First-principles data

We ran PBEsol ΔSCF on r2SCAN+rVV10 geometries on a Cl atom (in Cl2Hf; bonded to Hf, and to Hf of the surface; accepting an H bond from O) of the adsorbed product of the step O-H* + O-HfCl3* → (O)2HfCl2* + HCl (earlier: HfCl4 binds at O-H and loses Cl as HCl) on hydroxylated monoclinic HfO2(001), with 7.6 bridging OH per nm² (coverage 0.95 per nm²) (remark: its lab check passed, but had no case like this; the product may have lower forms) and found that its EB(Cl 2p3/2) (adsorbate-free surface E_vac = 0, calibrated to one experimental line) is 204.06 eV.

When a Ga atom (bonded to 4 O; 3.67 Å from the defect) at an O vacancy (charge 0; the missing O was bonded to 2 Ga and 1 Zn; nearest metals Ga at 1.5 Å, Ga at 1.7 Å, Zn at 2.6 Å, Zn at 3.2 Å and Ga at 3.6 Å) in amorphous gallium zinc oxide with an atomic Ga:Zn ratio of 2:1 is calculated with HSE06 on r2SCAN geometries (remark: such values missed their lab check; a learned potential made the glass), the ⁷¹Ga quadrupole coupling constant (C_Q) is 11.7 MHz.

We ran HSE06 on r2SCAN geometries on an O atom (bonded to 1 In and 2 Ga; to 1 In and 1 Ga without the defect; 2.79 Å from the defect) at an O vacancy (charge +2; the missing O was bonded to 4 Ga; nearest metals Ga at 2.2 Å, Ga at 2.3 Å, Ga at 3.1 Å, Ga at 3.1 Å and Ga at 3.1 Å) in amorphous indium gallium oxide with an atomic In:Ga ratio of 1:5 (remark: such values missed their lab check; a learned potential made the glass; includes a lasting rearrangement of the glass) and found that its C_Q(¹⁷O) is 6.84 MHz.

When gaseous AlH(nPr) (name: hydrido(propyl)aluminium) is calculated with binary-encounter-Bethe (BEB) theory on G0W0 levels//ωB97X-D3(BJ) (remark: not checked against measurements), the total electron-impact ionization cross section at 50 eV is 12.9 Å², the total electron-impact ionization cross section at 70 eV is 13.1 Å², the total electron-impact ionization cross section at 100 eV is 12.4 Å², the total electron-impact ionization cross section at 200 eV is 9.37 Å², the total electron-impact ionization cross section at 500 eV is 5.30 Å² and the total electron-impact ionization cross section at 1000 eV is 3.17 Å².

When an O atom (bonded to 2 Ga and 1 Zn; to 1 In, 2 Ga and 1 Zn without the defect; 1.93 Å from the defect) at an O vacancy (charge +2; the missing O was bonded to 1 In and 3 Ga; nearest metals Ga at 2.1 Å, Ga at 2.2 Å, Ga at 2.3 Å, In at 2.5 Å and Ga at 3.1 Å) in amorphous oxide with a metal composition of In:Ga:Zn = 1:4:1 is calculated with HSE06 on r2SCAN geometries (remark: such values missed their lab check; a learned potential made the glass; includes a lasting rearrangement of the glass), the C_Q(¹⁷O) is 5.44 MHz.

When an O atom (bonded to 3 In and 1 Zn; 3.66 Å from the defect) at interstitial H (charge +1; as a hydroxyl; nearest metals In at 2.6 Å, In at 2.7 Å, In at 2.8 Å, In at 2.9 Å and In at 3.0 Å) in amorphous indium zinc oxide with an atomic In:Zn ratio of 5:1 is calculated with HSE06 on r2SCAN geometries (remark: such values missed their lab check; a learned potential made the glass), the C_Q(¹⁷O) is -2.21 MHz.

When the RhH(CO)4 + O → Rh(CO)4 + OH abstraction transition state in the gas phase (triplet PES) is calculated with ωB97X-D3(BJ), the unsigned imaginary frequency νi is 54 cm⁻¹, the q_Hirshfeld (first reactant fragment) is 0.02 e and the α minus β electron population on the first reactant's atoms is 0.11.

We ran HISS on an As atom occupying an In lattice site in InP (total magnetic moment 1 μB for q = +1 and 0 μB for q = 0) (remark: this method missed its lab check) and found that its E(0/+1) - E_VBM is 1.13 eV and its E_CBM - E(0/+1) is 0.60 eV.

When an interstitial H atom in MgO (total magnetic moment 1 μB for q = 0 and 0 μB for q = -1) is calculated with DFT (r2SCAN) (remark: one charge is never the lowest (negative U)), the offset ΔQ of the potential energy curve minima for charge states 0 and -1 is 1.75 amu^½ Å and the ΔR_max between charge states 0 and -1 is 0.16 Å.

When Si on Hf's site next to a vacancy of O in HfZrO4 in Pc (on the O site with 2 Hf + 1 Zr neighbours at a mean 2.11 Å, net spin 0 μB at charge 0 and 1 μB at charge -1, in a metastable form at charge -1) is calculated with r2SCAN + one-dimensional multiphonon theory with HSE06 coupling (remark: it has rearranged away from the named sites; from an extrapolated curve; such values missed their lab check badly, and real capture can be far faster), the electron capture cross section by direct multiphonon emission at 300 K for the defect in charge state 0 is 4.2e-16 cm².

When an O atom (neighbours Zn at 1.90 Å (which has 4 O), Zn at 1.96 Å (4 O), Zn at 2.03 Å (3 O), Zn at 2.20 Å (4 O); 2.67 Å from the defect) at an O vacancy with one H 2.8 Å away (charge -1; as H on metal; the missing O was bonded to 3 Ga; the metals nearest to the vacant site are Ga at 1.5 Å, Ga at 1.6 Å, Ga at 2.5 Å, Zn at 3.3 Å and Zn at 3.7 Å) in amorphous Ga-Zn oxide (Ga:Zn = 1:2) is calculated with LAK on r2SCAN geometries (remark: such values missed their lab check; a learned potential made the glass; metals trap two of the electrons, and in HSE06 such forms are almost never as stable as charge +1; the sign means little, as η is near 1), the C_Q(¹⁷O) is 1.89 MHz and the asymmetry parameter η of the electric field gradient tensor is 0.99.

We ran HISS on Fe on Ti's site in rutile TiO2 in P42/mnm (net spin 5 μB at charge -1 and 4 μB at charge -2) (remark: depends on the cell's size; the host also self-traps holes; such values missed their lab check) and found that its vertical emission energy for radiative hole capture at charge state -2 is 1.95 eV and its E_opt (vertical), hole photoionization to the valence band from charge -1 is 3.87 eV.

We ran HSE06 on r2SCAN geometries on heavily germanium-doped GaSb (F-43m, 1.1×10²¹ dopant atoms/cm³ on 6.25% of the antimony sites) (ordered doping with neutral centers, lattice parameters constrained to undoped r2SCAN+rVV10 values, excluding spin-orbit coupling) (remark: not checked against measurements) and found that its εv − εF is 0.384 eV and its Fermi level position below the conduction band minimum is 1.129 eV.

We ran DD-RSH-CAM on interstitial Mg in GeSi3 in P-4m2 (an ordered alloy) (remark: a lower state may be missing; a less sure level; may be too deep; this method missed its lab check) and found that its E_CBM - E(+1/+2) is 0.23 eV.

We ran RPBE at r2SCAN's lattice on a Si atom occupying a Zr lattice site complexed with an interstitial F atom in monoclinic ZrO2 in P21/c, No. 14 (charge state -1, C1 symmetry) and found that its d(Si–F) at the defect is 1.552 Å.

When the recoil ejection of Si from the surface of OH-bearing amorphous SiO2, rearranged (kick along the outward normal to the Si atom and not to its ligands, which has 4 Si-O bonds to the surface or its ligands and lies 2.57 Å below the highest atom, 1.45 nm² cell at 0 K) is calculated with r2SCAN+rVV10 on r2SCAN geometries (remark: not checked against measurements; a learned potential made the glass), the E_removal (neutral Si to infinite separation, unrelaxed) is 21.20 eV.